{"formula": "monoclinic hafnia", "sg": "P2_1/c", "case": "nearest-neighbor Ba_Hf–Ba_Hf pair, charge -1, spin 1/2, about C1 symmetry, nucleus: Hf with 7 O at 2.01 to 2.28 Å, 2.01 Å from the atom with the most spin", "xc": "r2SCAN on HSE06 geometries", "remark": "this charge is never the stable one", "Voronoi spin population of the atom [electrons]": -0.017}
{"formula": "α-cristobalite SiO2(101) with 4.9 single silanols per nm²", "case": "reaction O-Ta(NMe2)4* → O-TaH(NMe2)3* + MeN=CH2 (β-hydride elimination; following O-H* + Ta(NMe2)5 → O-Ta(NMe2)4* + HNMe2; the grafted Ta is bonded to one O of the surface), 1.63 nm² cell", "xc": "HSE06-D3(BJ)//r2SCAN+rVV10", "remark": "the saddle may be that of another motion", "calculated band gap of the thin slab at the transition state (surface states included) [eV]": 4.21}